formula; symmetry; case; method; remark; result
near-interface Al_Hf in an a-HfO2/a-Al2O3 stack; -; 1.6 Å into the amorphous HfO2 from interface 2, at a site bonded to 7 O, Fermi level at the VBM of amorphous HfO2, against fcc Al and hcp Hf; HSE06; "one site in one model; includes a wider rearrangement of the stack; not converged with the cell's size; a hybrid's energy for a metal is a doubtful reference; not checked against measurements"; E_form(q = -1) 4.38 eV
ordered Hf0.5Zr0.5O2; No. 7; La dopant on a Zr site paired with a La dopant on a Hf site, polar orthorhombic phase, Hf and Zr in alternate (001) planes, charge -1, spin 1/2, about C1 symmetry, nucleus: Zr with 7 O at 2.03 to 2.26 Å, 2.26 Å from the atom with the most spin; r²SCAN on HSE06 geometries; "this charge is never the stable one; the defect's images may have set the spin's place"; "quadrupole interaction constant eQV_zz/h for zirconium-91 -33.1 MHz; spin density integrated over the atom's Voronoi cell -0.005 electrons"
Si(111), with one F on each top Si atom; -; "etch step Cl2(g) → Cl (on a further Si) + Cl (on a further Si), with the surface's Si-Si and Si-Si parted, and Si-F formed (the first reaction of Cl2 near the Si-Si back bond of (*Si)SiF3; once the site has reacted with 2 F2), 1.15 nm² cell"; HSE06-D3(BJ)//r²SCAN+rVV10; "an adsorbed atom starts beneath the surface; its k-points omit Γ, so the gap may be too wide"; "theoretical band gap of the thin slab before the reaction step, including surface states 1.94 eV; E_HOMO − E_vac of the slab before reaction -7.45 eV; pre-reaction lowest unoccupied energy level of the slab with respect to vacuum -5.51 eV; theoretical thin-slab bandgap (transition state, surface states included) 1.22 eV"
alpha-quartz silicon dioxide; -; S dopant on an O site paired with a F dopant on an O site, charge 0, spin 1/2, about C1 symmetry, nucleus: Si with 2 O at 1.62 to 1.64 Å and 1 S at 2.11 Å, with the most spin; HSE06; "this charge is never the stable one; the isotropic part lacks core polarization"; "²⁹Si a_iso -1062 MHz; b(²⁹Si) (A∥ = a + 2b) -59.9 MHz"
Si dangling bond backed by two Si and one O near the SiO2/Si0.75Ge0.25(001) interface, with the Si0.75Ge0.25 strained to Si; -; 0.7 Å into the Si0.75Ge0.25 from interface 2, total charge 0, reaction: Si• + H2O → Si-OH + H; LC-ωPBE + transition-state theory with a kT/h prefactor; "one path at one site in one model; the bonds that change differ from those named; the released atom ends up bonded, not free; an end point may not be fully relaxed; only one step of a longer route, starting from an intermediate; not checked against measurements"; "zero-point-corrected log10 of the reverse reaction rate in s⁻¹ at 125 °C -1.4; zero-point-corrected log10 of the reverse reaction rate in s⁻¹ at 400 °C 4.7"
adsorbate-free Ir(111); -; O atom (bonded to H and C, and to Ir of the surface) of intact adsorbed tBuOH, areal coverage of 0.98 per square nanometer; RPBE ΔSCF on r²SCAN+rVV10 geometries; its lab check passed, but had no case like this; O 1s binding energy (referenced to the Fermi level, calibrated to one measured line) 532.40 eV
orthorhombic Sb2Se3; Pnma; K on Sb's site, on the 4c site with 6 Se neighbours at a mean 2.95 Å; r²SCAN+rVV10; -; "d_min(K–Se), q = 0 3.06 angstrom; distance of the K atom from the lattice site, charge 0 0.66 angstrom; d_min(K–Se), q = -2 3.10 angstrom; distance of the K atom from the lattice site, charge -2 0.45 angstrom"
In-Ga-Zn oxide (amorphous, 1:3:6 metal atomic ratio); -; Zn atom (bonded to 4 O at 1.90 to 2.04 Å), undefected host, quenched structure no. 7; LAK on r²SCAN geometries; "such values missed their lab check; a learned potential made the glass"; ⁶⁷Zn NQCC (C_Q) 20.2 MHz
adsorbate-free Mo(110); -; band of the symmetric Mo-F stretch of F bonded to three Mo (2 modes per cell) at the reacting site before the step WF4* → WF3* + F* (earlier: WF6 dissociates at its bond to F, then the fragment gives F to the face), cell area 1.1 nm²; rev-vdW-DF2; -; average length of the stretching bonds 2.187 angstrom
hexagonal niobium disilicide; No. 180; Zr dopant on a Si site, element-rich limits at μi = μi(pure element) or where a vacancy formation energy reaches zero, other compounds neglected; PBEsol on r²SCAN geometries; not checked against measurements; "solution energy of Zr under Nb-rich conditions, relative to bulk Zr 1.06 eV; solution energy of Zr under Si-rich conditions, relative to bulk Zr 2.05 eV"
sapphire (aluminium oxide); -; Zn dopant on an Al site paired with a Ge dopant on an Al site, charge state -1, total spin 1/2, approximate point group C3; DD-PBE0 on HSE06 geometries; this charge is never the stable one; "total net spin on aluminum atoms 0.02 electrons; total net spin on germanium atoms 0.42 electrons; total net spin on oxygen atoms 0.57 electrons; total net spin on zinc atoms 0.00 electrons"
diamond (110) (H-terminated apart from the reacting site); -; reaction H(g) + F* → HF(g) (abstraction by a radical) at a surface C atom, C-H at a neighbouring site, 1.07 nm² periodic surface cell; ωB97M-V//r²SCAN+rVV10; r2SCAN+rVV10 missed its lab check on barriers; "activation barrier relative to the adsorbed state 1.00 eV; transition-state energy relative to the separated reactants 1.02 eV; energy barrier of the reverse surface reaction, from adsorbed products 2.09 eV; overall energy barrier including desorption (largest rise from any state to a later one) 1.02 eV"
gaseous SiClBrI; -; name: bromochloroiodosilyl radical; G0W0@ωB97X-D3(BJ)//ωB97X-D3(BJ); not checked against measurements; "ionization energy of occupied level 1, counted from the highest, degenerate levels grouped 8.8 eV; ionization energy of occupied level 2, counted from the highest, degenerate levels grouped 10.3 eV; ionization energy of occupied level 3, counted from the highest, degenerate levels grouped 10.6 eV; ionization energy of occupied level 4, counted from the highest, degenerate levels grouped 11.4 eV; ionization energy of occupied level 5, counted from the highest, degenerate levels grouped 11.8 eV; ionization energy of occupied level 6, counted from the highest, degenerate levels grouped 11.9 eV"
amorphous InGaZnO4 with 6.9 OH per nm²; -; loss peak (mostly the O-H stretch of hydrogen-bonded OH bonded to Ga and In) in the infrared difference spectrum (after less before, reacting groups only, field normal to the surface, 20 cm-1 line width) of the step O-MoO2Cl* + H2O → O-MoO2(OH)* + HCl (earlier: MoO2Cl2 binds at O-H and loses Cl as HCl), 1.2 nm² cell; r²SCAN+rVV10; "not checked against measurements; one small patch, and a learned potential made the glass; the product may have lower forms"; per-cell reduction in infrared intensity IIR, from peak height as a single-line equivalent 86 km/mol
diffusion of the pair of substitutional Sb and a vacancy on Si sites along the (011) twin boundary in C54 TiSi2; -; with a the shortest axis and c the longest; RPBE; not checked against measurements; "migration activation energy Ea,m parallel to [100] 1.81 eV; migration activation energy Ea,m parallel to [01-1] 1.65 eV; minimum migration barrier over directions, relative to the bulk value 0.75 eV; migration barrier in the easiest direction minus the bulk's, plus the segregation energy -0.22 eV"
bilayer of BiTeCl (Te-Bi-Cl from the bottom) on BiTeCl (Cl-Bi-Te from the bottom) in AcB BaC stacking; -; stacking written from the bottom layer up, anion sites capitalized; LDA; not checked against measurements; "ΔE relative to AcB CbA stacking 91.56 meV per unit cell; distance from the top atomic plane of the lower layer to the bottom atomic plane of the upper layer 3.876 angstrom"
monoclinic HfO2; P21/c; Sc on Hf's site next to Ta on Hf's site, in its lowest form at each charge; HSEsol; "the supercell may bias an open shell's anisotropy; not checked against measurements"; "lowest diagonal component of the elastic dipole tensor in its principal axes, for charge state -1 and a Fermi level at the valence band edge (positive if it swells the crystal) -5.4 eV; intermediate principal double-force moment of the defect (elastic dipole, positive = expansive), charge -1, Fermi level at the top of the valence band -2.4 eV; highest elastic dipole principal value for the defect with charge -1, Fermi level at the top of the valence band (expansion positive) 3.1 eV"
In-Ga-Zn oxide (amorphous, 1:2:1 metal atomic ratio); -; O atom (of those within 4 Å) whose 1s level changes most at an O vacancy holding one H (charge +1); HSE06 ΔSCF on r²SCAN geometries; "not checked against measurements; a learned potential made the glass; without the cell's charged background, about 0.2 eV higher per unit of positive charge; some sites include a lasting rearrangement of the glass"; "O 1s core-level shift (CLS) averaged over 24 sites and referenced to the mean O binding energy in the defect-free film 0.26 eV; O 1s core-level binding energy shift relative to the O average in the defect-free film (minimum over 24 sites) -0.92 eV; O 1s chemical shift with respect to the average O 1s binding energy in the defect-free film, highest of 24 sites 1.16 eV; O 1s core-level shift (CLS) from the mean O 1s binding energy of the defect-free film, averaged over the 5 sites with 2 Ga and 1 Zn nearest neighbours 0.28 eV; O 1s core-level shift (CLS) from the mean O 1s binding energy of the defect-free film, averaged over the 3 sites with 2 In and 1 Ga nearest neighbours 0.11 eV; avg. ΔBE(O 1s) (3 sites bonded to 1 In + 1 Ga + 1 Zn, vs. mean O BE of the defect-free film) 0.27 eV"
bare GaN(000-1)-2×2 surface with Ga adatoms; -; "reaction B(C2H5)3(g) → B(C2H5)2* + C2H5* (dissociative adsorption; B(C2H5)2 goes to the N rest atom and C2H5 to the Ga adatom) at an adatom and the nearest rest atom (bare Ga and bare N), 1.05 nm² surface cell"; rev-vdW-DF2//r²SCAN+rVV10; not checked against measurements; "precursor-state adsorption energy before reaction (negative = bound) -0.93 eV; ΔE_rxn from the separated reactants to the product -2.83 eV"
Sc(NH2)2Cl + NH3 → Sc(NH2)3 + HCl (gas-phase protonolysis); -; -; PW6B95-D3(BJ)//ωB97X-D3(BJ); the same calculation in ωB97M-V missed its lab check on transition metals' reaction enthalpies; reaction enthalpy ΔHr (298 K) 125.0 kJ mol⁻¹
CH2CH2OH adsorbed on the Ru(0001) surface with 2.5 preadsorbed acetylacetonate ligands per nm²; -; 1.59 nm² cell, acac: acetylacetonate; rev-vdW-DF2; this method missed its lab check on clean surfaces; E_f [CH4(g)/H2O(g)/H2(g) reference] 1.68 eV
interfacial diffusion of F at the Ir(111)/TaN(0001) coincidence interface with Ta-terminated WC-type TaN; -; surface cell ratio 16:13, misorientation 13.9°, ε1 = 2.7% and ε2 = 2.7% in TaN; PBEsol; "the same calculation in r2SCAN missed its lab check; an idealized interface"; "ΔE_sub of F relative to the most stable F state there 1.77 eV; energy of the F interstitial relative to the lowest-energy F configuration there 0.00 eV"
zinc-blende ZnSe; No. 216; H interstitial, total magnetic moment 0 μB for q = +1 and 1 μB for q = 0; HSE06; one charge is never the lowest (negative U); "(+1/0) defect level above the top of the valence band 2.23 eV; (+1/0) defect level below the bottom of the conduction band 0.19 eV"
otherwise clean Ge(001)-2×1, strained by −3.0% in its plane; -; "reaction SiH2Cl* → SiHCl* + H* (decomposition of an adsorbed fragment; the group's H moves to a surface Ge atom that is two bonds from its site, and its Si atom bonds to a surface Ge atom that is two bonds from its site) at the two atoms of one dimer (Ge-SiH2Cl and Ge-Cl), 2.41 nm² cell"; HSE06-D3(BJ)//r²SCAN+rVV10; "not checked against measurements; a state with two lone dangling bonds may have a lower, spin-polarized form"; reaction energy, E(products) − E(reactants) 0.20 eV